* Sc6Co5Ga (Immm, No. 71): r²SCAN states at the Fermi level 0.45 per eV per atom
* La6Zn5Bi (Cmmm, No. 65): r²SCAN states at the Fermi level 0.70 per eV per atom
* SrPdAg2In (Imm2, No. 44): r²SCAN states at the Fermi level 0.44 per eV per atom
* EuNi5 (P6/mmm, No. 191): r²SCAN states at the Fermi level 1.47 per eV per atom
* RhNb3S6 (P-1, No. 2): r²SCAN states at the Fermi level 0.25 per eV per atom
* Ti11Co4Al9 (Cmmm, No. 65): r²SCAN states at the Fermi level 0.48 per eV per atom
* Ba2Rh3Bi5 (Ibam, No. 72): r2SCAN+rVV10 states at the Fermi level 0.42 per eV per atom
* CaMg2Ga2 (C2/m, No. 12): r²SCAN states at the Fermi level 0.39 per eV per atom
* EuSi6 (Cmcm, No. 63): r²SCAN states at the Fermi level 0.30 per eV per atom
* ordered Mg0.8Zn0.2Ag (P4/mmm, No. 123): r²SCAN states at the Fermi level 0.26 per eV per atom
* D022-TiGa3: r²SCAN states at the Fermi level 0.33 per eV per atom
* AgAl8 (I4/mmm, No. 139): r²SCAN states at the Fermi level 0.32 per eV per atom
* Zr5Si2Bi (I4/mcm, No. 140): r²SCAN states at the Fermi level 0.77 per eV per atom
* LiPd2Au5 (I4/mmm, No. 139): r²SCAN states at the Fermi level 0.28 per eV per atom
* Sr2NiIrIn4 (Amm2, No. 38): r²SCAN states at the Fermi level 0.47 per eV per atom
* TiMnB3 (Cmcm): r²SCAN states at the Fermi level 0.22 per eV per atom